Calculated properties

Within DFT (PBE), C15 ScAl2 in Fd-3m (at 3 GPa) is found to have a computed bandgap of 0.0 eV. As measured, ScAl2 (C15 (Cu2Mg type), Fd-3m) at ambient pressure has a band gap of 0 eV (a metal, no gap).
Within PET-OMat-S (machine-learned potential), skutterudite FeSb3 (remark: without LO-TO splitting) is found to have a highest Γ-point phonon frequency of 251 1/cm.
Within r²SCAN+rVV10, a sheet of WSeS (remark: doubtful) is found to have an ionization energy of 5.3 eV.
Within DFT-LDA, Fe2Th in Fd-3m, cubic (at 12 GPa) is found to have a net spin moment of 0.8 μB per atom.
Si2GeN4 in P21/m, monoclinic (+2% uniaxial strain along [010], other dimensions held) was studied in HSE06@PBE, where its computed bandgap equals 4.9 eV.
MoSnW2Se4Te4 in Cm, monoclinic (+2% biaxial strain in the (100) plane, other dimensions held) was studied in DFT (PBE), where its DOS near EF (about ±0.4 eV) equals 0.252 states/eV per atom.
Within PET-MAD-S 1.6 (machine-learned potential), In2TeS in R-3m, rhombohedral is found to have a bulk modulus B0 of 49 GPa.
Within DFT (PBE), ZnMn4O8 in C2/m, monoclinic (+2.4% biaxial strain in the (001) plane) (remark: doubtful) is found to have an energy relative to the unstrained structure of 10.78 meV per atom.
Within MACE-MPA-0 (machine-learned potential), SnHfSrPbO6 in Pmmm, orthorhombic (remark: without LO-TO splitting) is found to have a highest Γ-point phonon frequency of 763 1/cm.
Within GFN1-xTB (tight binding), InGa4AlN6 in P3m1 is found to have a lowest zone-centre optic mode frequency (negative when imaginary) of 47.45 1/cm.
AgCoEu2 in P4/mmm, tetragonal was studied in PET-OMat-S (machine-learned potential), where its E_form equals 0.0 eV per atom.
bcc Ta was studied in DFT (PBE), where its c44 equals 75.65 GPa. Experiment gives Ta (Im-3m) a C44 of 82 GPa (bcc).
Within PET-MAD-S 1.6 (machine-learned potential), a sheet of AlI3 (+2% biaxial strain in its plane) is found to have an energy relative to the unstrained structure of 4.735 meV per atom and a mean normal membrane stress (tension positive) of 0.684 N/m.
NbMo2WSe8 in Pmm2 (-0.75% biaxial strain in the (010) plane) was studied in optB88-vdW, where its DOS near EF (about ±0.4 eV) equals 0.334 states/eV per atom.
Within DFT (PBEsol), CrLiPBr in P3m1, trigonal (+1.5% biaxial strain in the (0001) plane) is found to have a length of lattice vector a of 3.572 Å, a cell length c of 6.410 Å, a density of 3.981 g/cc, an average nearest-neighbor distance of 2.521 Å, a shortest Li–neighbor distance in the first coordination shell of 2.614 Å and a distance from lithium to the furthest atom in its first coordination sphere of 2.775 Å.
Within r2SCAN meta-GGA, AlInCu2O4 in P-3m1, trigonal is found to have a V/N of 12 A^3/atom.
Within mBJ, ZnGeTi2O6 in R3, rhombohedral (-3% biaxial strain in the (0001) plane) is found to have a hole eff. mass (directional harmonic avg.) of 1.925 m₀.
SnAuCuAg in F-43m, cubic was studied in DFT-LDA, where its V/N equals 17 A^3/atom.
Ga3P2As in P3m1, trigonal was studied in WC (remark: without LO-TO splitting), where its highest Γ-point phonon frequency equals 372 1/cm.
Within r2SCAN meta-GGA, Zn2SSe in P3m1, trigonal (-3.6% biaxial strain in the (0001) plane, other dimensions held) is found to have a hole eff. mass (directional harmonic avg.) of 0.429 m₀, an energy relative to the unstrained structure of 32.97 meV per atom and a mean in-plane normal stress in the tension-positive convention of -7.301 GPa.
Within DFT (PBEsol), Sn2NiCuAg4 in Pm, monoclinic (-3.6% biaxial strain in the (001) plane) is found to have a computed bandgap of 0.0 eV.
Within MACE-MPA-0 (machine-learned potential), PdFe7B4 in Amm2, orthorhombic (at 2.5 GPa) is found to have a V/N of 9 A^3/atom.
Hg3SeTe2 in P3m1, trigonal was studied in PET-OMat-S+D3(BJ) (machine-learned potential), where its E_form equals -0.1 eV per atom.
Within PET-OMAD-S (machine-learned potential), Zn3Hg3S5Te in P3m1, trigonal is found to have an E_form of -0.4 eV per atom.
InScY2N4 in P4mm, tetragonal was studied in DFT-LDA (remark: doubtful: the gap is so narrow that the bands may be inverted), where its hole eff. mass (directional harmonic avg.) equals 0.355 m₀.
Ga2AsCl in Pmn21, orthorhombic (+2.25% shear strain between [001] and [010]) was studied in DFT (PBEsol), where its DOS near EF (about ±0.2 eV) equals 0.056 states/eV per atom, its energy relative to the unstrained structure equals 0.961 meV per atom and its stress in shear equals 0.649 GPa.
zincblende InAs (+2% uniaxial strain along [001], other dimensions held) was studied in PBE+D3(BJ)+SOC, where its energy relative to the unstrained structure equals 2.769 meV per atom and its longitudinal stress in uniaxial tension (+) or compression (−) equals 1.505 GPa.
GeSb2Se4 in R-3m, rhombohedral was studied in DFT-LDA, where its DOS near EF (about ±0.2 eV) equals 0.236 states/eV per atom.
An atomically thin sheet of GeSe (+2.25% biaxial strain in its plane) was studied in DFT-LDA (remark: without LO-TO splitting), where its highest Γ-point phonon frequency equals 242 1/cm.
SiTi in Fm-3m, cubic (-1% biaxial strain in the (001) plane) was studied in DFT (PBEsol) (remark: doubtful: it includes the strain energy of another functional's geometry), where its energy relative to the unstrained structure equals -3.813 meV per atom.
α-Si3N4 in P31c was studied in PBE+D3 (remark: doubtful: it includes the strain energy of another functional's geometry), where its E_form equals -1.3 eV per atom. As measured, it has a formation enthalpy of -828.9 kJ/mol (α).
GaInTe2 in P-3m1, trigonal was studied in PET-OMat-S+D3(BJ) (machine-learned potential), where its lowest zone-centre optic mode frequency (negative when imaginary) equals 18.58 1/cm.